[transition-state theory on optB88-vdW//r²SCAN+rVV10] clean TiN (100) facet, bis(ethylcyclopentadienyl)ruthenium adsorbed on a full inhibitor layer of butanethiol (bound by BuSH → C4H9S* + ½ H2; 5.6 per nm²), less one molecule per cell,, 1.78 nm² cell, gas at 10 Pa (remark: not checked against measurements; the reference layer relaxed to a lower form; with estimated vibrations): log10 θ_mol,eq (fractional, non-reactive) at 250 °C = -7.1
[transition-state theory on rev-vdW-DF2//r²SCAN+rVV10] a-Si3N4 slab terminated by NH2 (4.3 nm⁻²) and NH (4.3 nm⁻²), (tert-butylimido)tris(dimethylamido)tantalum adsorbed, 1.16 nm² cell, gas at 10 Pa (remark: not checked against measurements; crowded by its periodic images; one patch of a glass that a learned potential made; the slab has a lower form): log10 θ_mol,eq (fractional, non-reactive) at 250 °C = -6.8